Simulation summary

We ran r2SCAN on a (100) slab of Cu1 Ge3 La2 Rh2 (Amm2) (outermost layer LaRhGe2, subsurface LaRhCuGe and, on the other side, outermost layer LaRhCuGe, subsurface LaRhGe2) and found that its mean surface energy γ is 1.38 J m-2 and its half the trace of the mean surface stress tensor (tensile positive) is 1.3 N/m.